compound	symmetry	theory	result
CsKTlCl3	P21/m	r2SCAN+rVV10	m*_DOS (electrons) 9.0 m₀; conduction band effective density of states Nc at room temperature 6.8e+20 cm^-3; energy offset of the second conduction band from the first 0.00 eV; effective mass of holes 8.4 m₀; mdh* 13 m₀; valence band effective density of states Nv at room temperature 1.1e+21 cm^-3
Mg2ZnSn	P4/mmm	r²SCAN	energy width ΔE of the hyperbolic window 0.02 eV; average imaginary part of the interband relative permittivity (800–2500 nm) 23
Fe4NiPd2Pt2	C2/m	r²SCAN	Pd quadrupolar coupling magnitude 32.7 MHz; highest nuclear quadrupole resonance frequency of palladium 9.29 MHz
SrPdZn2In	Imm2	r²SCAN	reflectivity (450 nm) 65 %; reflectivity (550 nm) 77 %; reflectivity (633 nm) 80 %; reflectivity (650 nm) 79 %
Li2MnZr6Cl15	I4/mmm	r²SCAN	net magnetization 0.00 μB/atom
brannerite-type MgV2O6	C2/m	HSE06	theoretical direct gap Eg^dir 4.17 eV; theoretical electronic band gap Eg with SOC included 4.16 eV
CaYNi	Cmcm	r²SCAN	perceptual lightness L* 81; CIELAB a* -3; b* 5; colour coordinate C* (CIELAB) 6
Rb4HBr2Cl	P2/m	r2SCAN+rVV10	energy offset between the first and second valence bands 1.59 eV